Calculated properties

| crystal | space group | case | theory | result |
|---|---|---|---|---|
| rhombohedral Rb3B2C6 | R-3m, rhombohedral | (0001) surface plane, alternative termination | r2SCAN+rVV10 | surface energy 0.15 J/m2 |
| 1T-Nb2CS2 | P-3m1 | - | r2SCAN+rVV10 | exfoliation energy 25.3 meV/Å² |